{"compound": "ruthenium", "space_group": "P63/mmc", "system": "hop of a single Ge impurity into an adjacent Ru vacancy, jump distance 2.7 Å, fractional displacement (1, 1, 0)", "method": "r²SCAN", "remark": "not checked against measurements", "saddle-point energy relative to the initial state [eV]": 0.54}